Computed values

r2SCAN with spin-orbit coupling predicts that CdAl2Te4 in I-42m has a r²SCAN-calculated overall uniaxial share of spin polarisation at the conduction band edge of 50 % and a valley splitting at the valence band maximum (r2SCAN) of 0.000 meV.